{"compound": "an O vacancy in amorphous In-Ga-Zn oxide (In:Ga:Zn = 5:1:3)", "method": "HISS", "remark": "a learned potential made the glass; not checked against measurements; some of its traps are shallow in r2SCAN, and may ionise in a larger cell", "standard deviation over samples of the +2/0 occupancy level, each charge at its most stable site [eV]": 0.17}
{"compound": "bilayer of BiTeCl (Cl-Bi-Te from the bottom) on BiTeCl (Te-Bi-Cl from the bottom) in AbC AbC stacking", "system": "site order: bottom to top, uppercase = anion", "method": "HSE06 on r2SCAN+rVV10 geometries", "remark": "not checked against measurements", "calculated band gap [eV]": 2.37}
{"compound": "alpha-cristobalite SiO₂ (101) surface carrying 4.9 × 10¹⁴ single silanols/cm²", "system": "band of the Si-O stretch of OH bonded to Hf and Si (one mode per cell) at the reacting site after the step O-HfCl3* + NH3 → O-HfCl2(NH2)* + HCl (earlier: HfCl4 binds at O-H and loses Cl as HCl), computational cell 1.6 nm² in area", "method": "DFT-PBEsol", "remark": "not checked against measurements; another conformer than in r2SCAN+rVV10; the product may have lower forms; rough, from few k-points", "absolute IR intensity A per cell (E ∥ surface, both directions summed) [km/mol]": 190}
{"compound": "aqueous cleavage of the Zn-O bond of Zn(OH)(H2O)2-OZn(OH)(H2O)2 (a cluster model of an oxide of In, Ga, Zn or Sn, such as IGZO or ITO) by acid hydrolysis with H3O⁺", "system": "extra explicit H2O: 3, etchant: 1 mol/L, reaction type: hydrolysis", "method": "ωB97M-V/C-PCM//B3LYP-D4", "remark": "this method missed its lab check; includes the metal's uptake of water; the metal may hold too few waters; forms with a further bridge, which can be much lower, were left out", "G_rel of the reactant complex (RC) at 25 °C, with the infinitely separated reactants set to zero [kJ/mol]": -79.5, "transition-state Gibbs energy with respect to the separated reactants (Zn–O scission, 25 °C) [kJ/mol]": -46.1}
{"compound": "m-ZrO₂", "system": "S dopant on an O site, charge +1, spin 1/2, on the O site with 3 Zr at a mean 2.09 Å, about C1 symmetry, nucleus: O with 3 Zr at 2.08 to 2.16 Å, 2.6 Å from the atom with the most spin", "method": "DFT-HSE06", "remark": "this charge is never the stable one", "¹⁷O A-tensor eigenvalue of smallest magnitude [MHz]": -1.50, "intermediate-magnitude principal value of the ¹⁷O hyperfine tensor [MHz]": -1.72, "¹⁷O principal hyperfine coupling constant (largest in magnitude) [MHz]": -14.6, "core-polarisation term of the isotropic ¹⁷O HFCC [MHz]": 3.38}
{"compound": "CH₃NC(CH₃)NCH₂ on the (101̄5) surface of ruthenium precovered with 17.7 silicon atoms per nm²", "system": "slab area 1.35 × 10⁻¹⁴ cm² per cell", "method": "rev-vdW-DF2", "remark": "an adsorbed state may be short-lived; the layer is metastable", "Bader charge on the adsorbate (net) [e]": -1.46, "adsorption-induced work function shift Δφ [eV]": -0.96, "top harmonic vibrational frequency of the adsorbed species [cm^-1]": 3076}
{"compound": "a shorted capacitor of tetragonal (P4mm) KNbO3 (001) between LaO-ended LaNiO3(001) electrodes", "system": "17 cation planes thick, ending in NbO2, cubic perovskite LaNiO3 strained to fit the film, started as one domain, polarity named as it started, planes counted from the interface that the polarization points away from", "method": "r2SCAN+rVV10", "remark": "not checked against measurements; the film split into two opposed domains, so its polarization and field are only means", "cation ⟨q_Bader⟩ in cation layer 1 [e]": 2.80, "cation ⟨q_Bader⟩ in cation layer 2 [e]": 0.83, "cation ⟨q_Bader⟩ in cation layer 3 [e]": 2.85, "cation ⟨q_Bader⟩ in cation layer 4 [e]": 0.83, "cation ⟨q_Bader⟩ in cation layer 5 [e]": 2.85, "cation ⟨q_Bader⟩ in cation layer 6 [e]": 0.83}
{"compound": "amorphous Si3N4 with 4.3 NH2 and 4.3 NH per nm²", "system": "etch step (*N)3Si(OH) + H2O(g) + H2O(g) → (*N)2Si(OH)2 + *NH + H2O(g) (H2O breaking the Si-N back bond, with a second H2O as the proton's relay), at the Si that starts bonded to O at 1.65, N at 1.74, N at 1.75 and N at 1.77 Å, whose 1.75 Å bond breaks, 1.16 nm² cell", "method": "RPBE//r2SCAN+rVV10", "remark": "not checked against measurements; its edge-sharing tetrahedra may be unusually reactive; one patch of a glass that a learned potential made; one site of one small amorphous model; the surface is metastable, as it has a lower form", "relative energy of the separated products (separated reactants = 0) [eV]": 0.02, "reaction energy from separated reactants to adsorbed products [eV]": -0.08, "energy required to desorb the volatile reaction product [eV]": 0.10}
{"compound": "wurtzite AlN", "space_group": "P63mc", "system": "Se on N's site, charge 0, spin 1/2, about Cs symmetry", "method": "r2SCAN on HSE06 geometries", "N↑ − N↓ summed over all Al atoms [electrons]": 0.63, "N↑ − N↓ summed over all N atoms [electrons]": 0.37, "N↑ − N↓ summed over all Se atoms [electrons]": 0.00}
{"compound": "O vacancy near the amorphous Al₂O₃/β-Ga₂O₃(2̄01) interface", "system": "3.4 Å deep in the a-Al₂O₃ layer measured from interface 1, bonded to 3 Al", "method": "DFT-HSE06", "remark": "one site in one model; one charge is only metastable; a lower structure may be missing; this method missed its lab check", "(+2/+1) defect level above EV of β-Ga₂O₃ [eV]": 4.49, "transition level below conduction band of β-Ga2O3 (+2/+1) [eV]": -0.29, "defect level (+2/+1) above EV of a-Al₂O₃ [eV]": 3.81, "depth of the (+2/+1) defect level below the conduction band edge of amorphous Al₂O₃ [eV]": 1.63}
{"compound": "amorphous oxide of Ga and Zn in the atomic ratio 2:1", "system": "Zn atom (bonded to 4 O; 3.74 Å from the defect) at an O vacancy holding two H (charge 0; as two H on metals; the missing O was bonded to 2 Ga and 2 Zn; nearest metals Zn at 1.7 Å, Ga at 2.0 Å, Ga at 2.2 Å, Zn at 2.4 Å and Zn at 3.5 Å)", "method": "LAK on r2SCAN geometries", "remark": "such values missed their lab check; a learned potential made the glass; the sign means little, as η is near 1", "⁶⁷Zn quadrupolar coupling constant C_Q [MHz]": 17.3}
{"compound": "hexagonal La₂O₃", "space_group": "P3̄m1, trigonal", "system": "La vacancy defect complexed with a Zr dopant on a La site, minimum-energy configuration at every charge state", "method": "DD-r2SCAN", "remark": "not checked against measurements", "(3−/2−) level relative to the valence band maximum [eV]": 5.57, "pressure dependence of the (-2/-3) level above EV, d(ET − EV)/dP [meV/GPa]": 19, "pressure coefficient of EC − ε(-2/-3) [meV/GPa]": -16}
{"compound": "HfO2", "space_group": "Pca21", "system": "Si on Hf's site next to Ti on Hf's site, in its lowest form at each charge", "method": "DD-r2SCAN", "remark": "the supercell may bias an open shell's anisotropy; not checked against measurements", "dE_f/dε_∥ ((001) biaxial strain, tension positive, charge state -1, EF = E_VBM) [meV/%]": 34, "dE_f/dε (uniaxial stress ∥ [100], tensile ε > 0, q = -1, EF = E_VBM) [meV/%]": -68}
{"compound": "non-crystalline In–Ga–Zn oxide with [In]:[Ga]:[Zn] = 2:1:2", "system": "In atom (bonded to 5 O; 3.30 Å from the defect) at an O vacancy holding one H (charge +1; as H on metal; the missing O was bonded to 1 In, 1 Ga and 1 Zn; nearest metals Ga at 1.7 Å, In at 2.3 Å, Zn at 2.4 Å, In at 3.3 Å and Zn at 3.3 Å)", "method": "DFT-r2SCAN", "remark": "such values missed their lab check, which had only other elements; a learned potential made the glass", "quadrupole coupling constant C_Q of ¹¹⁵In [MHz]": -126, "quadrupole asymmetry parameter η": 0.75}
{"compound": "surface reaction SiI₂N(C(CH₃)(NCH(CH₃)₂))(CH(CH₃)₂)(ads) → SiIN(C(CH₃)(NCH(CH₃)₂))(CH(CH₃)₂)(ads) + I(ads) on CoSi(100) with Co/Si termination", "method": "RPBE//rev-vdW-DF2", "remark": "close to its periodic image, so may depend on the cell's size", "forward activation barrier from the adsorbed reactant [eV]": 0.16}
{"compound": "amorphous oxide of In and Ga in the atomic ratio 3:1", "system": "O atom (neighbours In at 2.13 Å (which has 5 O), In at 2.17 Å (6 O), In at 2.33 Å (4 O), In at 2.33 Å (6 O); 2.11 Å from the defect) at an O vacancy holding one H (charge -1; as H on metal; the missing O was bonded to 3 In and 1 Ga; nearest metals In at 1.9 Å, In at 2.0 Å, Ga at 2.1 Å, In at 2.7 Å and Ga at 3.7 Å)", "method": "HSE06 ΔSCF on r2SCAN geometries", "remark": "not checked against measurements; a learned potential made the glass; it may ionize in a larger cell; metals trap two of the electrons, and in HSE06 such forms are almost never as stable as charge +1; without the cell's charged background, about 0.2 eV higher per unit of positive charge", "O 1s core-level shift (CLS) from the mean O binding energy in the pristine film [eV]": -0.28}
{"compound": "non-crystalline In–Ga–Zn oxide with [In]:[Ga]:[Zn] = 2:3:1", "system": "O atom (bonded to 2 In and 2 Ga at 1.95 to 2.30 Å), no defects, quench #8", "method": "DFT-r2SCAN", "remark": "such values missed their lab check; a learned potential made the glass", "¹⁷O quadrupolar coupling constant C_Q [MHz]": 2.38, "quadrupole asymmetry parameter η": 0.77}
{"compound": "SiCl₂CH₃* → CH₃* + SiCl₂* on Si/Ti-terminated Ti₅Si₃(0001)", "method": "RPBE//rev-vdW-DF2", "remark": "the program warned about an electronic state", "forward activation barrier from the adsorbed reactant [eV]": 1.73}
{"compound": "HF₂⁻-driven scission of the Si–P bond of SiF₃–PH₂, a cluster model of P-doped silicon, in aqueous solution", "system": "3 additional explicit water molecules, 1 M etchant, associative mechanism", "method": "LC-ωPBE-D3(BJ)/SMD//B3LYP-D4", "remark": "this method missed its lab check", "ΔG of the product complex vs. separated reactants (25 °C) [kJ/mol]": -114.1}
{"compound": "Ag_Mo in free-standing monolayer 2H-MoSe₂", "method": "DFT-HSE06", "remark": "a lower bound, as the guest's own compounds aren't counted; not checked against measurements", "ΔEf, neutral charge state, Mo-rich, Ag supplied by fcc Ag [eV]": 5.99, "ΔEf, neutral charge state, Se-rich, Ag supplied by fcc Ag [eV]": 3.69}
{"compound": "transition state in the aqueous cleavage of the Hf-N bond of HfF3-NHHf(OH)3 (a cluster model of the oxidised surface of a nitride of Hf) by OH⁻", "system": "3 further explicit waters, etchant at 1 mol/L, hydrolysis; at this point: Hf-N breaks", "method": "B3LYP-D4/C-PCM", "hafnium–nitrogen separation along the bond to the leaving group [Å]": 3.248, "imaginary frequency magnitude [cm^-1]": 119}
{"compound": "O vacancy in the near-interface region of SiO₂ on strained Si₀.₇₅Ge₀.₂₅(001) (matched to Si)", "system": "0.9 Å into the Si0.75Ge0.25 from interface 1, total charge 0, reaction: Si-Si + H2O → Si-OH + H-Si", "method": "DFT-HSE06", "remark": "one path at one site in one model; the bonds that change differ from those named; the reactants have a lower arrangement; not checked against measurements", "forward barrier height [eV]": 0.33, "reaction energy [eV]": -1.09}
{"compound": "SnO2", "space_group": "P42/mnm", "system": "rutile-type structure, in tension along [001], other stresses relaxed", "method": "DFT-r2SCAN", "remark": "past the first instability in r2SCAN", "elastic strain energy per atom under a tensile strain of 22.5% [meV atom⁻¹]": 361.5, "elastic strain energy per atom under a tensile strain of 25% [meV atom⁻¹]": 420.2, "elastic strain energy per atom under a tensile strain of 27.5% [meV atom⁻¹]": 479.0, "elastic strain energy per atom under a tensile strain of 30% [meV atom⁻¹]": 537.5, "elastic strain energy per atom under a tensile strain of 32.5% [meV atom⁻¹]": 595.1, "elastic strain energy per atom under a tensile strain of 35% [meV atom⁻¹]": 651.5}
{"compound": "non-crystalline In–Ga–Zn oxide with [In]:[Ga]:[Zn] = 2:1:1", "system": "O atom (bonded to 2 In, 1 Ga and 1 Zn; 2.94 Å from the defect) at an O vacancy (charge +2; the missing O was bonded to 2 In, 1 Ga and 1 Zn; nearest metals In at 2.1 Å, Ga at 2.4 Å, In at 2.7 Å, Zn at 2.7 Å and In at 3.5 Å)", "method": "HSE06 on r2SCAN geometries", "remark": "such values missed their lab check; a learned potential made the glass", "¹⁷O quadrupolar coupling constant C_Q [MHz]": -1.26}